r2SCAN-D4//PBE0-D3(BJ) gives the gas-phase reaction PH2(SH) → PH + H2S (remark: not checked against measurements; the products need a change of spin) a ΔH‡ (298 K), one step of 235.8 kJ mol⁻¹.

ωB97M(2)//PBE0-D3(BJ) gives the gas-phase reaction HfF4 + H2O → HfF3(OH) + HF (remark: not checked against measurements; the saddle lies below the separated products; the barrier from the reactants' complex may be much higher) a HTS − ΣH(separated reactants) at 298 K, one step of 1.6 kJ mol⁻¹.

PBE0-D3(BJ)//ωB97X-D3(BJ) gives the gas-phase reaction Ru(C2H5)Cp(CO) + C6H5OH → RuH(OC6H5)(C2H5)Cp(CO) (second reactant: a molecular model of a phenolic hydroxyl; surface modeled: an oxidised carbon mask, or a resist) (remark: not checked against measurements) a H(TS) − H(separated reactants) at 298 K on the singlet (S = 0) surface of 81.7 kJ mol⁻¹.

r2SCAN-D4//PBE0-D3(BJ) gives the gas-phase reaction WO2Cl2 + H2 → WO2HCl + HCl (remark: not checked against measurements) a HTS − ΣH(separated reactants) at 298 K, one step of 141.5 kJ mol⁻¹.

r2SCAN-D4//ωB97X-D3(BJ) (ωB97X-V for some structures) gives the gas-phase reaction MoO2Br2 + SiH(NH2)3 → MoH(O)2Br + SiBr(NH2)3 (second reactant: a molecular model of a hydride on nitride; surface modeled: silicon nitride) (remark: not checked against measurements; the saddle lies below the separated products; another of the model's groups binds in the highest saddle, which may lie too low) a H(TS) − H(separated reactants) at 298 K on the singlet (S = 0) surface of 21.6 kJ mol⁻¹.

PBE0-D3(BJ)//ωB97X-D3(BJ) gives the oxidative addition reaction PtCl2(CO)2 + CH3OH → PtH(CH3O)Cl2(CO)2 in the gas phase (remark: the same calculation in ωB97M-V missed its lab check on activation energies) a H(TS) − H(separated reactants) at 298 K on the singlet (S = 0) surface of 258.5 kJ mol⁻¹.

CCSD(T)//PBE0-D3(BJ) gives the gas-phase reaction Ga(tBu)3 + H2O → Ga(tBu)2(OH) + isobutane (remark: not checked against measurements; the barrier from the reactants' complex may be much higher) a HTS − ΣH(separated reactants) at 298 K, one step of 43.5 kJ mol⁻¹.

PW6B95-D3(BJ)//ωB97X-D3(BJ) gives the gas-phase oxidative addition Ru(CH3)Cp(CO) + NH3 → RuH(CH3)(NH2)Cp(CO) (remark: the same calculation in ωB97M-V missed its lab check on activation energies) a H(TS) − H(separated reactants) at 298 K on the singlet (S = 0) surface of 48.3 kJ mol⁻¹.

r2SCAN-D4//ωB97X-D3(BJ) predicts that the reaction of AlH(CH3)2 with Si2Cl6 to form AlH(SiCl3)(CH3) and SiCl3CH3 in the gas phase (remark: not checked against measurements) has a H(TS) − H(separated reactants) at 298 K on the singlet (S = 0) surface of 85.2 kJ mol⁻¹.

ωB97M(2)//PBE0-D3(BJ) predicts that the gas-phase reaction BMe2(NEtMe) → BHMe2 + MeN=CHMe (remark: not checked against measurements) has a ΔH‡ (298 K), one step of 231.7 kJ mol⁻¹.

PBE0-D3(BJ)//ωB97X-D3(BJ) gives the abstraction reaction AlH(CH3)2 + OH → AlH(CH2)(CH3) + H2O in the gas phase (remark: the same calculation in ωB97M-V missed its lab check on activation energies; the saddle lies below the separated products) a ΔH‡ (298 K, doublet path, vs. separated reactants) of -113.5 kJ mol⁻¹.

ωB97M(2)//PBE0-D3(BJ) gives the gas-phase reaction SbI3 + HF → SbFI2 + HI (remark: not checked against measurements; the barrier from the reactants' complex may be much higher) a HTS − ΣH(separated reactants) at 298 K, one step of 73.9 kJ mol⁻¹.

ωB97M-V//ωB97X-D3(BJ) predicts that the gas-phase abstraction TiCpCl3 + CH3 → TiCpCl2 + CH3Cl (remark: this method missed its lab check on activation energies) has a ΔH‡ (298 K, doublet path, vs. separated reactants) of 43.7 kJ mol⁻¹.

rev-vdW-DF2//PBE0-D3(BJ) predicts that the gas-phase reaction Al(CH3CH(CH3)O)I2 → Al(CH3)I2 + CH3CHO (remark: the same calculation in ωB97M-V missed its lab check on main-group barriers; the saddle lies below the separated products) has an enthalpy of activation at 298 K for a single step of 133.6 kJ mol⁻¹.

PW6B95-D3(BJ)//ωB97X-D3(BJ) gives the reaction of MoO2I2 with CH3OH to form MoO2(CH3O)I and HI in the gas phase (remark: the same calculation in ωB97M-V missed its lab check on activation energies) a H(TS) − H(separated reactants) at 298 K on the singlet (S = 0) surface of 44.2 kJ mol⁻¹.

ωB97M-V//PBE0-D3(BJ) gives the gas-phase reaction SbH2(NiPr2) → SbH + HNiPr2 (remark: not checked against measurements; the products need a change of spin) a ΔH‡ (298 K), one step of 166.6 kJ mol⁻¹, a ΔG‡ (298 K, 1 bar), one step of 168 kJ mol⁻¹, a ΔG‡ (500 K, 1 bar), one step of 168 kJ mol⁻¹ and a ΔG‡ (700 K, 1 bar), one step of 169 kJ mol⁻¹.

PBE0-D3(BJ) gives the gas-phase reaction Ta(OMe)5 → TaH(OMe)4 + HCHO (remark: not checked against measurements; the saddle lies below the separated products) a ΔH‡ (298 K), one step of 208.4 kJ mol⁻¹ and an entropy of activation at 298 K and 1 bar (one step) of 5 J/(mol K).

CCSD(T)//PBE0-D3(BJ) predicts that the gas-phase reaction Ni(CH2CHCH2)2 → Ni + CH2CHCH2CH2CHCH2 (remark: the same calculation in ωB97M-V missed its lab check on main-group barriers; the saddle lies below the separated products; a large T1 diagnostic; the products need a change of spin) has an enthalpy of activation at 298 K for a single step of 136.8 kJ mol⁻¹.

PW6B95-D3(BJ)//ωB97X-D3(BJ) gives the gas-phase abstraction Pt(MeCp)(CH3)3 + H → Pt(cyclo[C(CH2)CHCHCHCH])(CH3)3 + H2 (remark: the same calculation in ωB97M-V missed its lab check on activation energies) a ΔH‡ (298 K, doublet path, vs. separated reactants) of 16.2 kJ mol⁻¹.

CCSD(T)//PBE0-D3(BJ) gives the gas-phase reaction Sn(iPr)(NMe2)3 → SnH(iPr)(NMe2)2 + MeN=CH2 (remark: not checked against measurements) a ΔH‡ (298 K), one step of 237.8 kJ mol⁻¹.

r2SCAN-D4//ωB97X-D3(BJ) predicts that the metathesis reaction NbF5 + SiH2Cl2 → NbClF4 + SiH2ClF in the gas phase (remark: not checked against measurements) has a H(TS) − H(separated reactants) at 298 K on the singlet (S = 0) surface of 39.9 kJ mol⁻¹.

ωB97M-V//PBE0-D3(BJ) in PySCF gives the gas-phase reaction SbH2Et → SbH + C2H6 (remark: not checked against measurements; the products need a change of spin) a ΔH‡ (298 K), one step of 179.6 kJ mol⁻¹.

PBE0-D3(BJ)//ωB97M-V predicts that the gas-phase reaction Sc(NMe2)3 + H2O → Sc(NMe2)2(OH) + HNMe2 (remark: not checked against measurements; the saddle lies below the separated products; the reactants first form a complex; the barrier from the reactants' complex may be much higher) has a HTS − ΣH(separated reactants) at 298 K, one step of -89.2 kJ mol⁻¹.

r2SCAN-D4//PBE0-D3(BJ) gives the gas-phase reaction Sc(Me-amd)Cp2 → Sc(CH3NC(CH2)NCH3)Cp + CpH (Me-amd: N,N'-dimethylacetamidinate) (remark: the same calculation in ωB97M-V missed its lab check on main-group barriers; the saddle lies below the separated products) an enthalpy of activation at 298 K for a single step of 201.7 kJ mol⁻¹.

PW6B95-D3(BJ)//ωB97X-D3(BJ) predicts that the oxidative addition reaction CuCl + H2 → CuH2Cl in the gas phase (remark: the same calculation in ωB97M-V missed its lab check on activation energies) has a Δ‡H at 298 K (triplet PES, referenced to separated reactants) of 319.3 kJ mol⁻¹.

CCSD(T)//PBE0-D3(BJ) predicts that the gas-phase reaction Si2H6 + HF → SiH2(SiH3)F + H2 (remark: not checked against measurements; the barrier from the reactants' complex may be much higher) has a HTS − ΣH(separated reactants) at 298 K, one step of 141.9 kJ mol⁻¹.

CCSD(T)//PBE0-D3(BJ) gives the gas-phase reaction MoO2Cl2 + HF → MoO2FCl + HCl (remark: not checked against measurements; the barrier from the reactants' complex may be much higher) a HTS − ΣH(separated reactants) at 298 K, one step of 43.8 kJ mol⁻¹.

r2SCAN-D4//PBE0-D3(BJ) predicts that the gas-phase reaction Hf(OiPr)4 + H2O → Hf(OH)(OiPr)3 + iPrOH (remark: not checked against measurements; the saddle lies below the separated products; the reactants first form a complex; the barrier from the reactants' complex may be much higher) has a HTS − ΣH(separated reactants) at 298 K, one step of -22.7 kJ mol⁻¹.

PBE0-D3(BJ)//ωB97X-D3(BJ) gives the gas-phase reaction WF6 + SiH(OSiH3)3 → W(Si(OSiH3)3)F5 + HF (second reactant: a molecular model of a hydride; surface modeled: silica) (remark: not checked against measurements) a H(TS) − H(separated reactants) at 298 K on the singlet (S = 0) surface of 198.7 kJ mol⁻¹.

PW6B95-D3(BJ)//ωB97X-D3(BJ) predicts that the gas-phase abstraction SiHCl3 + CH3 → SiCl3 + CH4 (remark: the same calculation in ωB97M-V missed its lab check on activation energies) has a ΔH‡ (298 K, doublet path, vs. separated reactants) of 11.7 kJ mol⁻¹.

r2SCAN-D4//PBE0-D3(BJ) predicts that the gas-phase reaction SnH3(OiPr) → SnH4 + Me2CO (remark: not checked against measurements) has a ΔH‡ (298 K), one step of 187.9 kJ mol⁻¹.

PBE0-D3(BJ)//ωB97X-D3(BJ) predicts that the gas-phase reaction MoO2Br2 + SiCl(OSiH3)3 → MoO2BrCl + SiBr(OSiH3)3 (second reactant: a molecular model of a chloride; surface modeled: silica) (remark: not checked against measurements) has a H(TS) − H(separated reactants) at 298 K on the singlet (S = 0) surface of 102.1 kJ mol⁻¹.